Simulation summary

Compound; Space group; System; Method; Remark; Result
Mg-doped m-Hf0.5Zr0.5O2 (P21/c), 3.12 cat% Mg, with 1.56% compensating O vacancies; -; clamped to the polar phase's (001) plane at +2% biaxial strain, in its own lowest orientation, one quasi-random Zr16Hf15MgO63 cell; r2SCAN+rVV10; -; "effective coordination number of O 3.4; average bond length lav of O 2.131 Å"
gas-phase electron-impact dissociative ionization Rh(NH2) + e⁻ → NH2⁺ + Rh + 2e⁻; -; -; ωB97M-V//ωB97X-D3(BJ); "not checked against measurements; a ground state's spin is unsure; an atom's spin-orbit lowering may be too small"; thermochemical threshold at 0 K 13.84 eV
monolayer WS2 with an adsorbed Mn_6 cluster; -; unreacted with the surface; rev-vdW-DF2; "the same calculation in r2SCAN+rVV10 missed its lab check; the program warned about an electronic state; the flat form isn't level"; energy of the heaped or upright form less the flat-lying form -1.73 eV
amorphous InGaZnO4; -; O atom (bonded to 1 In, 1 Ga and 1 Zn at 1.93 to 2.06 Å), defect-free, quenched sample 6; r2SCAN; "such values missed their lab check; a learned potential made the glass"; "¹⁷O C_Q 4.67 MHz; η (EFG) 0.81"
anti-CdI2-type Ti2O; -; r2SCAN structure; HSE06 + Boltzmann transport with a constant mean free path; not checked against measurements; "orbital magnetoresistance with the field perpendicular to the current (three-axis average, field × mean free path = 100 T nm) 0.61 %; orbital magnetoresistance with the field perpendicular to the current (three-axis average, field × mean free path = 1000 T nm) 20 %; three-axis-averaged longitudinal orbital magnetoresistance at Bλ = 100 T·nm 0.32 %; three-axis-averaged longitudinal orbital magnetoresistance at Bλ = 1000 T·nm 9.7 %"
ZrCuGa; P63/mmc; r2SCAN structure; HSE06 + Boltzmann transport with a constant relaxation time; "the same calculation in r2SCAN missed its lab check on Hall coefficients for a constant mean free path; the lattice has imaginary phonons at 295 K in one or more functionals"; "ordinary RH at 295 K (H ∥ a, low-field limit, negative if electron-like) -0.351 ×10⁻¹⁰ m³/C; ordinary part of the weak-field Hall coefficient at 295 K for H//c (RH < 0 if electron-like) 5.99 ×10⁻¹⁰ m³/C; direction-averaged ordinary low-field Hall coefficient RH at 295 K (negative for electrons) 1.76 ×10⁻¹⁰ m³/C"
L12 YPd3; #221; r2SCAN structure; r2SCAN; -; "ballistic conductance per unit area across the (001) plane 0.418 ×10¹⁵ S/m²; ballistic conductance per unit area across the (110) plane 0.449 ×10¹⁵ S/m²; ballistic conductance per unit area across the (111) plane 0.477 ×10¹⁵ S/m²"
the gas-phase dissociative electron attachment e⁻ + Ta(vinyl)F4 → Ta(vinyl)F3 + F⁻; -; -; PBE0-D3(BJ)//ωB97X-D3(BJ); not checked against measurements; thermochemical threshold at 0 K 2.72 eV
wurtzite AlN with 6.25% Mg and 2.08% Mo on the cation sublattice; -; stress-free, one quasi-random Al44Mg3MoN48 cell; r2SCAN; -; piezoelectrically stiffened longitudinal sound velocity along the c axis 10.51 km/s
gas-phase reaction GeCl3(NHiPr) → GeCl3(NH2) + propene; -; -; r2SCAN-D4//PBE0-D3(BJ); not checked against measurements; one-step enthalpic barrier at 298 K 254.1 kJ/mol
the reaction CHC* → C2* + H* on Al-terminated RuAl(100); -; -; optB88-vdW//rev-vdW-DF2; the same calculation in rev-vdW-DF2 missed its lab check; activation energy from the adsorbed reactant 0.64 eV
decomposition of surface-bound SiHF to surface-bound SiH and fluorine adatom on Ru(0001); -; -; rev-vdW-DF2; "not checked against measurements; a bond is so stretched that an adsorbate may be little more than its pieces"; reaction energy with each species adsorbed separately 1.15 eV